Formula  Symmetry  Case  Method  Remark  Substitutional energy [eV]
Y6Bi2Sb3Te  P-1, triclinic  In substituting for Sb (site 1 of 2), 1 in every 9 substituted  r²SCAN  -  2.18
barium gold copper arsenide (Ba2Au3CuAs4)  C222, orthorhombic  Ag substituting for Au (5-fold site), 1 in every 9 substituted  r2SCAN+SOC  doubtful: it includes the strain energy of another functional's geometry  0.37
ordered CdSe0.2Te0.8  I-4m2, tetragonal  As substituting for Te (site 2 of 2), 1 in every 12 substituted  SOGGA  doubtful: it includes the strain energy of another functional's geometry  1.51
AlB2-type yttrium diboride  P6/mmm, hexagonal  Bi substituting for Y, 1 in every 8 substituted  PET-OMat-S (machine-learned potential)  -  3.60
Co2FeSi  Fm-3m  Ga substituting for Fe, 1 in 8  r²SCAN  -  0.38
ordered In0.5Al0.5P  Pm, monoclinic  Cd substituting for In (site 3 of 3), 1 in every 6 substituted  PBEsol  -  1.04
LaRhGa  P4/nmm  Ge substituting for Ga, 1 in 8  PBEsol  -  -0.44
lithium calcium uranium fluoride (LiCaUF8)  I-4, tetragonal  Mo substituting for U, 1 in every 4 substituted  r²SCAN  -  6.32
germanium difluoride  P212121, orthorhombic  Pb substituting for Ge, 1 in every 8 substituted  rVV10  -  -0.90
lithium niobate-type magnesium titanate  -  Fe substituting for Mg, 1 in every 8 substituted  PBEsol  -  4.07
Al7P2AsSb4  R3m  Ge substituting for Sb (site 1 of 4), 1 in 16  LDA  doubtful: it includes the strain energy of another functional's geometry  0.63
Mg2Cd4Se5Te  P1, triclinic  As substituting for Se (site 5 of 5), 1 in every 20 substituted  LDA  doubtful: it includes the strain energy of another functional's geometry  2.29
inverse perovskite Ba3PbO  Pm-3m, cubic  Sb substituting for Pb, 1 in every 7 substituted  vdW-DF  doubtful: it includes the strain energy of another functional's geometry  -0.87
L12 TaRh3  -  Mo substituting for Ta, 1 in every 8 substituted  r²SCAN  -  1.68
intermetallic Pt2PdAu9  P4/mmm, tetragonal  Zn substituting for Au (site 2 of 4), 1 in every 18 substituted  PET-OMAD-S (machine-learned potential)  -  -1.02
magnesium cadmium zinc oxide (MgCd3Zn2O6)  R3, rhombohedral  Al substituting for Mg, 1 in every 4 substituted  PBEsol  -  -1.19
zirconium tungsten nitride (Zr3WN6)  Cmc21, orthorhombic  Mo substituting for W, 1 in every 4 substituted  PET-OMAD-S (machine-learned potential)  -  0.29
NaCl-type tin telluride  -  Bi substituting for Te, 1 in every 16 substituted  r2SCAN+SOC  doubtful: it includes the strain energy of another functional's geometry  1.06
potassium yttrium ruthenium hydride (KYRuH6)  F-43m, cubic  Rb substituting for K, 1 in every 8 substituted  r²SCAN  -  0.93
rubidium lead tin fluoride (Rb2PbSnF6)  R3, rhombohedral  S substituting for F (next to 1 Sn), 1 in every 24 substituted  SevenNet-l3i5+D3(BJ) (machine-learned potential)  -  3.25
lithium hexatitanate  C2/m, monoclinic  Sn substituting for Ti (site 2 of 3), 1 in every 12 substituted  SevenNet-l3i5+D3(BJ) (machine-learned potential)  -  4.62
magnesium iridium gallium boride (Mg2Ir5GaB2)  P4/mbm, tetragonal  In substituting for Ga, 1 in every 4 substituted  PBEsol  -  1.42
intermetallic ZnGa3Al12  P4/mmm, tetragonal  Ge substituting for Al (site 3 of 5), 1 in every 24 substituted  HSE06  -  0.53
Sn3PtS6Te2  Cm, monoclinic  Ga substituting for Sn (next to 4 S and 2 Te), 1 in every 12 substituted  r2SCAN+D3(BJ)-ATM  doubtful: it includes the strain energy of another functional's geometry  0.09
Pd7In  Fm-3m  Hg substituting for In, 1 in 4  SevenNet-l3i5 (machine-learned potential)  -  1.46
molybdenum diphosphide  Cmc21, orthorhombic  Se substituting for Mo, 1 in every 12 substituted  r²SCAN  -  4.66
Cd5ZnS5Te  P3m1  Ga substituting for Cd (site 1 of 5), 1 in 20  HSE06  doubtful: it includes the strain energy of another functional's geometry  1.11
cubic hafnium pyrovanadate  Pa-3, cubic  Zr substituting for vanadium, 1 in every 8 substituted  HSE06  -  1.49
Al3C  R-3m  Si substituting for Al (12-fold site), 1 in 21  PBEsol  -  0.14
RuB2  Pmmn  Mg substituting for Ru, 1 in 8  BLYP  doubtful: it includes the strain energy of another functional's geometry  1.71
barium gold zinc arsenide (Ba3Au2Zn2As4)  P-3m1, trigonal  Mg substituting for Au, 1 in every 6 substituted  PBEsol  -  0.73
titanium boride (Ti3B4)  C2/m, monoclinic  Cl substituting for B (9-fold site), 1 in every 20 substituted  r²SCAN  -  3.41